DFT results

According to RPBE//rev-vdW-DF2, the step in which adsorbed cyclo[C(CH2CH3)(SiCl3)CHCHCHCH] gives up Cl to the mixed Ni/Si-terminated NiSi(010) surface (axes b < a < c), leaving cyclo[C(CH2CH3)(SiCl2)CHCHCHCH]* (remark: not checked against measurements; may include a sideways shift of the top layer, which this method favours) has a reaction energy with each species adsorbed separately of -0.92 eV.
At the DD-RSH-CAM level, the point defect Ag_Ge in α-GeSe in Pnma, orthorhombic (remark: may be too deep; less sure for a partly filled d or f shell; this method missed its lab check) shows a transition level ε(0/-) measured from the VBM of 0.15 eV and a transition level ε(0/-) measured down from the CBM of 1.15 eV.
At the r2SCAN+rVV10 level, a surface In atom (bonded to 5 O, and to O of the adsorbate; 1.5 Å below the adsorbate-free surface's top heavy atom) beside reacted acetylacetone (enol) (split into C5H7O2 (on In) and H (on O)) on fluorinated bixbyite In2O3(111), with 3.4 bridging F per nm² (coverage 0.56 per nm²) (remark: other products may be lower) shows a smallest bond length d(In–O) of 2.06 Å, a longest In-O bond distance of 2.37 Å and a surface–adsorbate In–O bond length of 2.16 Å.
At the DD-PBE0 on HSE06 geometries level, the P_Si–V_Si complex in beta-SiC (3C polytype, charge 0, spin 3/2, about Cs symmetry, nucleus: C with 3 Si at 1.84 Å, with the most spin) shows an isotropic HFCC for ¹³C of 38.4 MHz, a dipolar ¹³C hyperfine coupling constant T (A∥ = a_iso + 2T) of 19.1 MHz and a net unpaired spin inside the atomic Voronoi polyhedron of 0.664 electrons.
According to rev-vdW-DF2, bond scission in SiBr2N(CH3)2* yielding SiBrN(CH3)2* + Br* on Si-terminated HfSi(210) (axes chosen so that b < c < a) (remark: not checked against measurements; a bond is so stretched that an adsorbate may be little more than its pieces) has a reaction energy with each species adsorbed separately of -0.81 eV.
According to PBE0-D3(BJ) on r2SCAN+rVV10 geometries, the reaction Si-O + NH3 → Si-NH2 + H-O of one molecule with one Si-O bond in amorphous-phase CaMgSi2O6 (mean of representative bonds, n = 3) (remark: barely checked against measurements; a learned potential made the glass; probably about 0.2 eV too low, to judge by coupled cluster on molecules; the search is unsure in glasses with a metal; includes the molecule's move from another atom, where it may react more easily) has an activation energy relative to the molecule's lowest-energy state next to the bond of 1.02 eV.
According to HSE06 on r2SCAN geometries, an O atom (bonded to 2 In and 2 Ga; to 1 In and 3 Ga without the defect; 2.64 Å from the defect) at an O vacancy holding two H (charge 0; as two H on metals; the missing O was bonded to 1 In and 2 Ga; nearest metals Ga at 2.0 Å, Ga at 2.2 Å, In at 2.7 Å, In at 3.4 Å and In at 3.6 Å) in amorphous phase of In-Ga-Zn-O with 3:1:1 cation stoichiometry (remark: such values missed their lab check; a learned potential made the glass) has a ¹⁷O quadrupolar coupling constant C_Q of 2.86 MHz.
At the RPBE on r2SCAN geometries level, an extra Re atom in amorphous MoN (relaxed from the largest voids, mean over sites) (remark: the same calculation in r2SCAN missed its lab check; a learned potential made the glass; the glass settled further at some sites; single hops understate the barrier to diffusion) shows a single-hop diffusion barrier, easiest hop of 1.18 eV and a saddle-point energy of the lowest-barrier hop relative to bulk Re of 2.41 eV.
At the DD-PBE0 on HSE06 geometries level, the In_Si–Pt_Si complex in Si-I (charge 0, spin 1/2, about Cs symmetry, nucleus: In with 3 Si at 2.54 to 2.55 Å and 1 Pt at 2.63 Å, part of the defect, 3.95 Å from the atom with the most spin) shows a net unpaired spin inside the atomic Voronoi polyhedron of 0.013 electrons.
According to HSE06 ΔSCF on r2SCAN geometries, a hydroxyl's O at an O vacancy holding two H (charge +2) in amorphous In-Ga-O with In:Ga = 2:1 (remark: a learned potential made the glass; some sites include a lasting rearrangement of the glass) has a 1-sigma scatter of the oxygen 1s core-electron binding energy shift (ΔCEBE) across 8 sites of 0.40 eV.
At the RPBE-D3(0) on r2SCAN+rVV10 geometries level, one HCl molecule on free-standing monolayer 1H-MoS2 with a vacancy of one Mo and all its six S neighbours (remark: r2SCAN+rVV10 missed its lab check on the few such cases measured; the molecule can also react with the sheet) shows a physical adsorption energy (negative = energetically favorable) of -0.229 eV.
At the r2SCAN+rVV10 level, single Zr atom on unsupported 1H-phase MoSe2 monolayer with a pore left by removing one Mo and its full shell of six Se (adsorption minimum, periodically repeated 74-atom sheet) shows a highest occupied molecular orbital (HOMO) energy with respect to the vacuum on the atom's side of the sheet of -5.53 eV and an E_LUMO − E_vac (atom side) of -5.22 eV.